First-principles data

| Formula | Space group | Method | ΔE(VB1–VB2) [eV] |
|---|---|---|---|
| C10H8F3NO | P-1 | r2SCAN+rVV10 | 0.06 |
| NdBi2O4I | P4/mmm | r2SCAN meta-GGA | 0.17 |
| C2H7BF4N4O | P21/c | r2SCAN+rVV10 | 0.00 |
| RaZnAsF | P4/nmm | r2SCAN meta-GGA | 0.00 |
| SrYCuSeS2 | Cmcm | r2SCAN meta-GGA | 0.00 |
| MgCdGe2As4 | I-4 | r2SCAN+rVV10 | 0.09 |
| SrAg2O2 | I41/amd | r2SCAN meta-GGA | 0.00 |
| CuSe3I | R-3m | r2SCAN+rVV10 | 0.00 |
| RbIrPbH6 | P3m1 | r2SCAN meta-GGA | 0.75 |
| BaY2Se4 | Pnma | r2SCAN+rVV10 | 0.03 |
| SrHf4(PO4)6 | R-3 | r2SCAN meta-GGA | 0.00 |
| Ba2SrWO6 | R-3 | r2SCAN meta-GGA | 0.06 |
| Sr3Ag2Sc2O5S2 | I4/mmm | r2SCAN meta-GGA | 0.00 |
| cubic yttrium hydride oxide | F-43m | r2SCAN meta-GGA | 2.21 |
| Na3YSc2S6 | C2/m | r2SCAN meta-GGA | 0.00 |
| LiSr3BiO6 | C2/c | r2SCAN meta-GGA | 0.03 |
| RbNbO(SO4)2 | Pnma | r2SCAN meta-GGA | 0.00 |
| Na3TbDy2O6 | C2/m | r2SCAN meta-GGA | 0.00 |
| Na2NiS2 | Cmc21 | r2SCAN meta-GGA | 0.00 |
| AgGaTeSe | Cc | r2SCAN+rVV10 | 0.19 |
| Ra3Rh2H12 | P-3m1 | r2SCAN meta-GGA | 0.00 |
| Tl2TeI2Br4 | I4/m | r2SCAN+rVV10 | 0.59 |
| MgAs4 | P21/c | r2SCAN meta-GGA | 0.69 |
| K2Hg2Te2S | C2/m | r2SCAN+rVV10 | 0.00 |
| WMo3Se2S6 | P3m1 | r2SCAN+rVV10 | 0.09 |
| Sn2OClF | Cmme | r2SCAN meta-GGA | 0.39 |
| Cs5Br4Cl | I4/mmm | r2SCAN+rVV10 | 0.00 |
| Pb(PF6)2 | P-4m2 | r2SCAN+rVV10 | 0.24 |
| KAuGeS3 | P21/c | r2SCAN+rVV10 | 0.00 |
| Na3PrCl6 | R3 | r2SCAN+rVV10 | 0.00 |
| TlZn2F5 | Cmcm | r2SCAN meta-GGA | 0.00 |
| NaCuTiO3 | Pnma | r2SCAN meta-GGA | 0.00 |